Compound; Case; Theory; Remark; Spin density integrated over the atom's Voronoi cell [electrons]
Si; interstitial Zn (Zn_i), charge +1, spin 1/2, about Td symmetry, nucleus: Si with 4 Si at 2.35 to 2.36 Å, 9.73 Å from the atom with the most spin, mean of 12 alike; r²SCAN on HSE06 geometries; probably depends on the cell's size; 0.005